r2SCAN+D3(BJ) gives trigonal HfPt2Se5Te (P3m1) (-1.6% biaxial strain parallel to (0001)) an out-of-plane strain normal to (0001) of 2.551 %.
DFT (r2SCAN) predicts that orthorhombic ordered Mo0.5W0.5Ge2 (Cmmm) (at 9 GPa) has a computed band gap of 0.00 eV.
rVV10 predicts that 1T-SiTe2 (P-3m1) (+1% uniaxial strain along [11-20]) has a Fermi-surface average of vF of 4.912 10⁵ m/s, a strain energy Es of 0.371 meV/atom and a σ_uniaxial (tensile > 0) of 0.383 GPa.
DFT (r2SCAN) gives cubic Ca3Cl3Sb (Pm-3m) a formation energy from the elements of -2.16 eV atom⁻¹.
SOGGA11 predicts that cubic rubidium platinum fluoride (Rb2PtF6) (Fm-3m) has a mean atomic volume of 23.7 A^3/atom.
hybrid DFT (HSE06) predicts that orthorhombic MgNOY (Pmc21) has a Debye temperature ΘD from the average sound velocity of 460.2 K.
DFT (PBEsol) gives tetragonal cesium silver gold iodide (Cs6Ag3AuI2) (I4mm) a computed band gap of 0.39 eV.
RPA@r2SCAN gives orthorhombic ordered Ta0.25Nb0.75Ru (Imm2) a formation energy from the elements of -0.28 eV atom⁻¹.